underdense amorphous InGaZnO4 of density 5.53 g/cm³, In atom (neighbours O at 2.13, 2.14, 2.18, 2.23, 2.24 and 2.26 Å; nearest metal Ga at 3.04 Å; 4.94 Å from the defect) at an O vacancy (charge +1; the missing O was bonded to 2 In and 1 Ga; nearest metals Ga at 1.8 Å, In at 2.4 Å, In at 3.0 Å, Zn at 3.1 Å and In at 3.4 Å)
functional: r2SCAN meta-GGA
remark: not checked against measurements; a learned potential made the glass; it may ionize in a larger cell; this method's Ga and In couplings were 30 to 70% too small in two measured radicals; the isotropic part lacks core polarization; this form is never the stable one in HSE06
isotropic part of the ¹¹⁵In hyperfine tensor: 141 MHz
principal hyperfine parameter Aii of ¹¹⁵In (smallest in magnitude): 137 MHz
¹¹⁵In hyperfine interaction along the principal axis of second-strongest coupling: 138 MHz
largest-magnitude principal value of the ¹¹⁵In hyperfine tensor: 147 MHz

amorphous In-Ga oxide (In:Ga = 1:2), In atom (neighbours O at 2.11, 2.14 and 2.37 Å; nearest metal In at 3.15 Å; 2.69 Å from the defect) with the most spin in its sphere at an O vacancy holding one H (charge 0; as H on metal; the missing O was bonded to 2 In and 1 Ga; nearest metals Ga at 1.6 Å, In at 2.2 Å, In at 2.7 Å, Ga at 3.1 Å and Ga at 3.4 Å)
functional: r2SCAN meta-GGA
remark: not checked against measurements; a learned potential made the glass; this method's Ga and In couplings were 30 to 70% too small in two measured radicals; the isotropic part lacks core polarization; this form is never the stable one in HSE06
isotropic part of the ¹¹⁵In hyperfine tensor: 8751 MHz
principal hyperfine parameter Aii of ¹¹⁵In (smallest in magnitude): 8704 MHz
¹¹⁵In hyperfine interaction along the principal axis of second-strongest coupling: 8706 MHz
largest-magnitude principal value of the ¹¹⁵In hyperfine tensor: 8841 MHz

amorphous oxide of In and Ga in the atomic ratio 1:1, In atom (neighbours O at 2.07, 2.10, 2.10, 2.29, 2.32 and 2.55 Å; nearest metal Ga at 3.18 Å; 4.02 Å from the defect) at an O vacancy (charge +1; the missing O was bonded to 3 Ga; nearest metals Ga at 1.8 Å, Ga at 2.0 Å, Ga at 2.5 Å, In at 3.4 Å and Ga at 3.9 Å)
functional: HSE06 on r2SCAN geometries
remark: not checked against measurements; a learned potential made the glass; it may ionize in a larger cell; this method's Ga and In couplings were 30 to 70% too small in two measured radicals; the isotropic part lacks core polarization; this form is never the stable one in HSE06
isotropic part of the ¹¹⁵In hyperfine tensor: 159 MHz
principal hyperfine parameter Aii of ¹¹⁵In (smallest in magnitude): 154 MHz
¹¹⁵In hyperfine interaction along the principal axis of second-strongest coupling: 154 MHz
largest-magnitude principal value of the ¹¹⁵In hyperfine tensor: 168 MHz

amorphous In-Ga-Zn oxide (In:Ga:Zn = 2:1:1), In atom (neighbours O at 2.19, 2.20, 2.21, 2.21, 2.23 and 2.29 Å; nearest metal Zn at 3.25 Å; 3.28 Å from the defect) at interstitial H (charge 0; as H on metal; nearest metals Zn at 1.8 Å, Zn at 1.9 Å, In at 2.0 Å, Zn at 2.4 Å and Ga at 3.2 Å)
functional: r2SCAN meta-GGA
remark: a learned potential made the glass; this method's Ga and In couplings were 30 to 70% too small in two measured radicals; the isotropic part lacks core polarization; this form is never the stable one in HSE06
isotropic part of the ¹¹⁵In hyperfine tensor: -36.7 MHz
principal hyperfine parameter Aii of ¹¹⁵In (smallest in magnitude): -36.1 MHz
¹¹⁵In hyperfine interaction along the principal axis of second-strongest coupling: -36.6 MHz
largest-magnitude principal value of the ¹¹⁵In hyperfine tensor: -37.5 MHz

a-InGaZnO (In:Ga:Zn = 1:1:2), In atom (neighbours O at 2.03, 2.05, 2.14, 2.16 and 2.62 Å; nearest metal Zn at 3.12 Å; 4.28 Å from the defect) at an O vacancy (charge +1; the missing O was bonded to 2 Ga and 1 Zn; nearest metals Ga at 1.9 Å, Zn at 2.6 Å, Ga at 2.9 Å, Zn at 3.1 Å and Zn at 3.2 Å)
functional: LAK on r2SCAN geometries
remark: not checked against measurements; a learned potential made the glass; the isotropic part lacks core polarization; this form is never the stable one in HSE06
isotropic part of the ¹¹⁵In hyperfine tensor: 44.4 MHz
principal hyperfine parameter Aii of ¹¹⁵In (smallest in magnitude): 42.4 MHz
¹¹⁵In hyperfine interaction along the principal axis of second-strongest coupling: 43.1 MHz
largest-magnitude principal value of the ¹¹⁵In hyperfine tensor: 47.6 MHz

a-InGaZnO (In:Ga:Zn = 1:3:6), In atom (neighbours O at 2.07, 2.11, 2.20, 2.21, 2.26 and 2.32 Å; nearest metal Ga at 2.94 Å; 3.72 Å from the defect) at an O vacancy (charge +1; the missing O was bonded to 2 Ga and 1 Zn; nearest metals Ga at 1.5 Å, Ga at 1.6 Å, Zn at 3.0 Å, Zn at 3.1 Å and Zn at 3.5 Å)
functional: HSE06 on r2SCAN geometries
remark: not checked against measurements; a learned potential made the glass; this method's Ga and In couplings were 30 to 70% too small in two measured radicals; the isotropic part lacks core polarization; this form is never the stable one in HSE06
isotropic part of the ¹¹⁵In hyperfine tensor: 57.1 MHz
principal hyperfine parameter Aii of ¹¹⁵In (smallest in magnitude): 55.4 MHz
¹¹⁵In hyperfine interaction along the principal axis of second-strongest coupling: 55.7 MHz
largest-magnitude principal value of the ¹¹⁵In hyperfine tensor: 60.3 MHz

a-InGaZnO (In:Ga:Zn = 3:1:2), In atom (neighbours O at 2.12, 2.14, 2.17, 2.19, 2.25 and 2.36 Å; nearest metal Zn at 3.02 Å; 3.52 Å from the defect) at interstitial H (charge 0; as H on metal; nearest metals Zn at 1.7 Å, Zn at 1.9 Å, In at 2.7 Å, Ga at 3.1 Å and In at 3.3 Å)
functional: r2SCAN meta-GGA
remark: a learned potential made the glass; the structure isn't a minimum in HSE06; this method's Ga and In couplings were 30 to 70% too small in two measured radicals; the isotropic part lacks core polarization; this form is never the stable one in HSE06
isotropic part of the ¹¹⁵In hyperfine tensor: -29.6 MHz
principal hyperfine parameter Aii of ¹¹⁵In (smallest in magnitude): -29.0 MHz
¹¹⁵In hyperfine interaction along the principal axis of second-strongest coupling: -29.6 MHz
largest-magnitude principal value of the ¹¹⁵In hyperfine tensor: -30.2 MHz

amorphous In-Ga-Zn oxide (In:Ga:Zn = 4:1:1), In atom (neighbours O at 2.04, 2.08, 2.09 and 2.09 Å; H at 2.21 Å; nearest metal Zn at 3.12 Å; 2.21 Å from the defect) at interstitial H (charge 0; as H on metal; nearest metals Zn at 2.0 Å, In at 2.2 Å, Zn at 2.6 Å, In at 2.8 Å and In at 3.1 Å)
functional: LAK on r2SCAN geometries
remark: a learned potential made the glass; the structure isn't a minimum in HSE06; the isotropic part lacks core polarization; this form is never the stable one in HSE06
isotropic part of the ¹¹⁵In hyperfine tensor: -281 MHz
principal hyperfine parameter Aii of ¹¹⁵In (smallest in magnitude): -259 MHz
¹¹⁵In hyperfine interaction along the principal axis of second-strongest coupling: -289 MHz
largest-magnitude principal value of the ¹¹⁵In hyperfine tensor: -294 MHz